LiMgN$_6$Ti$_3$V in C2, monoclinic by r²SCAN -> enthalpy of formation -1.5 eV atom⁻¹